We ran PBE0-D3(BJ)/SMD//B3LYP-D4 on the aqueous cleavage of the Si-Si bond of SiH2(SiH3)-SiH3 (a cluster model of silicon) by HF (1 further explicit water, etchant at 1 mol/L, associative path) (remark: this method missed its lab check; the change with temperature is unreliable) and found that its log10 of the Eyring rate per bond in s⁻¹ (80 °C, 1 mol/L of etchant) is -11.2. We ran LC-ωPBE-D3(BJ)/SMD//B3LYP-D4 on the O-O-bond-conserving cleavage of the Si-N bond of SiH(OH)₂-NHSiH₃ by anionic HO₂⁻ in water (cluster model of silicon nitride) (3 added explicit waters, c(etchant) = 1 mol/L, along the associative path) (remark: this method missed its lab check) and found that its Gibbs energy of the product complex relative to the separated reactants (25 °C) is -22.6 kJ/mol. When a substitutional F impurity at the O site complexed with a substitutional Ca impurity at the Zr site (FO–CaZr) in monoclinic zirconia (P2₁/c, No. 14) (charge 0, spin 1/2, on the O site with 3 Zr at a mean 2.09 Å, about C1 symmetry, nucleus: Zr with 7 O at 2.05 to 2.30 Å, 4.03 Å from the atom with the most spin) is calculated with r2SCAN on HSE06 geometries (remark: this charge is never the stable one; the sign means little, as η is near 1), the quadrupole coupling eQVzz/h of ⁹¹Zr is 24.8 MHz. We ran r2SCAN-D4//ωB97X-D3(BJ) on the reactant adduct in the vapor-phase protolysis step Nb(CH₃)₃Cl₂ + CH₃OH → Nb(CH₃O)(CH₃)₃Cl + HCl (singlet state) (remark: not checked against measurements) and found that its enthalpy at 298 K relative to the separated reactants is -21.7 kJ/mol. We ran DFT (r2SCAN) on the (112)[1-10] symmetric tilt grain boundary in C11b WSi2 (tensile loading along the GB normal, 0 K, lateral cell constrained, 42 sites, minimum in-plane width 4.5 Å, GBs 14 Å apart, E_cut = 450 eV, strain referred to the clean bicrystal length) (remark: not fully relaxed) and found that its radius of the largest void, to the nearest nucleus (at 12% strain) is 2.6 Å and its largest lateral slip between neighbouring atoms (at 12% strain) is 0.4 Å. We ran HSE06-D3(BJ)//r2SCAN+rVV10 with a ωB97M-V cluster correction on the etch step (*N)2(*NH)Si(CH3) + HF(g) + H2O(g) → (*N)2SiF(CH3)···*NH2 + H2O(g) (HF adding across the Si-N back bond (to *NH), with H2O as the proton's relay) on β-Si₃N₄(0001) with surface group densities of 6.0 nm⁻² for NH₂ and 6.0 nm⁻² for NH (periodic slab with a lateral area of 1.50 nm²) (remark: r2SCAN+rVV10 missed its lab check on barriers; a better way to the gas may need less; a proton is already shared or passed in the adsorbed state) and found that its overall barrier (largest rise from any state to a later one, desorption included) is 1.86 eV. When a Ga atom (bonded to 4 O; 3.85 Å from the defect) at interstitial H (charge -1; as H on metal; nearest metals Ga at 1.6 Å, Zn at 1.9 Å, Ga at 3.0 Å, Ga at 3.2 Å and Ga at 3.2 Å) in amorphous Ga-Zn oxide (Ga:Zn = 5:1) is calculated with HSE06 on r2SCAN geometries (remark: such values missed their lab check; a learned potential made the glass; usually not the lowest form at this charge), the quadrupole coupling C_Q of ⁷¹Ga is 16.4 MHz. When the Na interstitial complexed with Zn at a substitutional site (Naᵢ–Zn(Si)) in diamond cubic silicon (total spin moment of 1 μB in the 0 charge state and 0 μB in the -1 charge state) is calculated with hybrid DFT (HSE06) (remark: such energies were too low in their lab check), the vertical emission energy if radiative (electron capture at charge 0) is 0.63 eV and the vertical photoionization energy (hole release from charge 0) is 0.51 eV. When the O atom (of those within 4 Å) whose 1s level changes most at an O vacancy (charge +2) in amorphous In-Ga-Zn-O (In:Ga:Zn = 10:1:1) is calculated with r2SCAN with a full core hole (remark: such values missed their lab check; a learned potential made the glass; some sites aren't minima in HSE06; some sites include a lasting rearrangement of the glass), the centroid of the O K-edge absorption (over 528 to 548 eV, with 1 eV broadening, calibrated to ZnO's measured peak, mean over the 3 sites where it's bonded to 2 In, 1 Ga and 1 Zn) is 538.28 eV, the centroid of the O K-edge absorption (over 528 to 548 eV, with 1 eV broadening, calibrated to ZnO's measured peak, mean over the 6 sites where it's bonded to 3 In) is 538.46 eV, the centroid of the O K-edge absorption (over 528 to 548 eV, with 1 eV broadening, calibrated to ZnO's measured peak, mean over the 8 sites where it's bonded to 3 In and 1 Zn) is 538.04 eV, the centroid of the O K-edge absorption (over 528 to 548 eV, with 1 eV broadening, calibrated to ZnO's measured peak, mean over the 10 sites where it's bonded to 4 In) is 538.12 eV, the shift of the onset of the O K-edge absorption (relative to the same atom without the defect, mean over 33 sites) is -0.20 eV and the shift of the onset of the O K-edge absorption (relative to the same atom without the defect, lowest of 33 sites) is -1.14 eV. When the Ga vacancy complexed with a substitutional S impurity at the N site (VGa–SN) in hexagonal gallium nitride (total spin moment of 2 μB in the 0 charge state and 1 μB in the -1 charge state) is calculated with DFT (r2SCAN) (remark: this method missed its lab check), the transition level above valence band (0/-1) is 1.02 eV and the transition level below conduction band (0/-1) is 1.34 eV. We ran DFT (r2SCAN) on a substitutional Ni impurity at the N site (NiN) in hexagonal niobium nitride (P6̄m2, No. 187) and found that its Bader charge of Ni is -0.82 e, its magnetic moment of Ni is 0 μB, its relaxation volume is 9.3 Å³, its shortest Ni-Nb distance is 2.33 Å and its shortest Ni-N distance is 2.92 Å. When Al(C₂H₅)I₂ on Al-terminated D0₂₃-ZrAl₃(110) is calculated with detailed balance with unit sticking on r2SCAN+rVV10//rev-vdW-DF2 (remark: the same calculation in rev-vdW-DF2 missed its lab check on binding energies; some starts fell apart, so it may be short-lived), the log10 of the desorption rate constant in s⁻¹ (200 °C) is -5.6, the log10 of the desorption rate constant in s⁻¹ (300 °C) is -1.5 and the log10 of the desorption rate constant in s⁻¹ (400 °C) is 1.3. We ran r2SCAN + Kubo-Greenwood on PBEsol geometries on Hf randomly substituted for Ir in cubic iridium (Fm3̄m, No. 225) (c = 2.9/100 per lattice site, no phonons, direction-averaged) (remark: spin-orbit coupling, which is left out, would probably raise it) and found that its residual resistivity is 9.7 μΩ cm and its residual resistivity per defect concentration is 3.4 μΩ cm per % of sites. We ran RPBE on r2SCAN geometries on a substitutional Ge impurity at the N site (GeN) in tetragonal Ta₄N₅ (I4/m, No. 87) (lowest of the nonequivalent sites, elemental-reference or zero-vacancy-energy bounds for the rich limits, equilibrium with other compounds disregarded) (remark: not checked against measurements) and found that its solution energy (Ta-rich, Ge from bulk Ge) is 3.29 eV and its solution energy (N-rich, Ge from bulk Ge) is 4.70 eV. We ran PBEsol on HSE06 geometries on a substitutional Cu impurity at the Y site (CuY) in cubic yttrium oxide (Ia3̄, No. 206) (charge +1, spin 1/2, on the Y site with 6 O at a mean 2.28 Å, about C1 symmetry, nucleus: Cu with 4 O at 1.86 to 1.91 Å, part of the defect, 3.23 Å from the atom with the most spin) (remark: not checked against measurements) and found that its quadrupole coupling eQVzz/h of ⁶³Cu is 76.2 MHz. We ran r2SCAN+rVV10 on Pca2₁ HfO₂ with 12.5% Gd on cation sites, compensated by vacancies on 3.12% of O sites (Hf₂₈Gd₄O₆₂ SQS supercell, one configuration, matched to the polar phase's (111) plane at 0% biaxial strain, own lowest-energy orientation) (remark: not checked against measurements) and found that its energy relative to the polar Pca21 film is 0.0 meV per formula unit.